Simulation summary

When SnHg2Se4 (I-4, No. 82) is calculated with DD-RSH-CAM with spin-orbit coupling, the calculated band gap Eg is 1.1 eV.

We ran HSE06 on Zn2CdCaO4 (I-42m, No. 121) and found that its calculated band gap Eg is 2.7 eV.

We ran HSE06 on Sn2Bi2Se5 (P-3m1, No. 164) and found that its calculated band gap Eg is 0.6 eV.

When LaSnO (R-3m) is calculated with HSE06, the calculated band gap Eg is 0.7 eV.